1. isolated Ir adatom on Ag(111) under 1.5% biaxial compressive strain: RPBE (remark: not checked against measurements; functionals disagree on its spin) hopping diffusion barrier in the easiest direction 0.068 eV
2. individual Fe atom on the (100) surface of Au: PBEsol (remark: the same calculation in r2SCAN+rVV10 missed its lab check on barriers) hopping diffusion barrier in the easiest direction 1.176 eV, barrier for exchange with a surface atom 0.291 eV
3. single Sn adatom on Cl-terminated Si(111) (one Cl per surface Si atom): r2SCAN+rVV10 (remark: this method missed its lab check on barriers; a lower route may have been missed; the adatom is metastable, as it's lower once it enters or rearranges the surface; may depend on the cell and k-mesh) hopping diffusion barrier in the easiest direction 0.443 eV
4. individual Nb atom on the (111) surface of Pt: RPBE (remark: the same calculation in r2SCAN+rVV10 missed its lab check on barriers) hopping diffusion barrier in the easiest direction 0.246 eV